1. TiZrPtS₆, atomically thin sheet, at the lattice parameters of HfZrTiS₆: DFT (PBEsol) ionization energy 6.39 eV
2. tetragonal ordered Hf₀.₂₅Zr₀.₇₅O₂ (P-4m2), biaxial ε∥ = -1.6%, (001) plane: PBEsol+SOC (remark: doubtful) hole mass (harmonic mean over directions) 1.169 m_e
3. rhombohedral AlIn₂YO₆ (R3), +0.8% uniaxial strain parallel to [0001]: SCAN mean electron mass 0.32 m_e
4. Mn6IrPd (P-6m2), +1.6% uniaxial strain along [0001]: PET-OMAD-S (machine-learned potential) energy relative to the unstrained cell 3.609 meV/atom, uniaxial stress, positive in tension 6.385 GPa
5. monoclinic MnTi₂Ca₂O₈ (C2/m), biaxial ε∥ = +2%, (001) plane: DFT (PBEsol) lowest optical phonon at the zone centre (negative if imaginary) 64.14 cm⁻¹
6. GaAl2 (P-3m1), +2.4% biaxial strain in the (0001) plane: BLYP (remark: doubtful: the k-mesh, or the interpolation on it, may be too coarse) mean in-plane stress, positive in tension 1.117 GPa
7. cubic CdAg₂Li (Fm-3m): DFT (PBEsol) bulk modulus 75 GPa
8. rhombohedral AlLuO₃ (R32): DFT (LDA) static permittivity 15.1; vs measured: AlLuO3 (hexagonal): static permittivity = 10 (film, accumulation capacitance)